We ran r2SCAN-D4/SMD//B3LYP-D4 on acid hydrolysis of the Si–N bond in the silicon nitride cluster model Si(OH)<sub>3</sub>-NH<sub>2</sub> by H<sub>3</sub>O⁺ in aqueous solution (no further explicit waters, etchant at 1 mol/L, associative path) (remark: this method missed its lab check; with so few waters the separated reactants lie too high, so the etchant seems too reactive) and found that its relative Gibbs energy of the pre-reactive complex (25 °C, separated reactants as zero) is -72.5 kJ mol⁻¹, its G(TS1) − G(separated reactants) for Si–O formation at 25 °C is -66.3 kJ mol⁻¹, its free energy of the adduct intermediate relative to the isolated reactants at 25 °C is -68.0 kJ mol⁻¹, its Gibbs free energy of TS2 (Si–N bond cleavage with H transfer) relative to the separated reactants at 25 °C is 0.7 kJ mol⁻¹ and its product-complex free energy at 25 °C, referenced to the free reactants is -141.6 kJ mol⁻¹.
When rupture of the Si–O bond of Si(OSiH<sub>3</sub>)F<sub>2</sub>-OSiH<sub>3</sub> (a molecular model of SiO<sub>2</sub>) by H<sub>2</sub>PO<sub>4</sub>⁻-assisted water attack in aqueous medium (explicit solvation by 3 further H2O, 1 mol dm⁻³ etchant, by an associative mechanism) is calculated with ωB97M-V/SMD//B3LYP-D4 (remark: this method missed its lab check), the relative Gibbs energy of the pre-reactive complex (25 °C, separated reactants as zero) is 22.4 kJ mol⁻¹, the G(TS1) − G(separated reactants) for Si–O formation at 25 °C is 40.9 kJ mol⁻¹, the Gibbs free energy of the first intermediate (adduct) relative to the separated reactants at 25 °C is 24.2 kJ mol⁻¹, the Gibbs energy ΔG of the 2nd intermediate (addition complex) relative to the infinitely separated reactants at 25 °C is 15.0 kJ mol⁻¹, the Gibbs free energy of the third intermediate (adduct) relative to the separated reactants at 25 °C is 36.9 kJ mol⁻¹ and the Gibbs free energy of the fourth transition state (Si-O bond cleavage) relative to the separated reactants at 25 °C is 40.6 kJ mol⁻¹.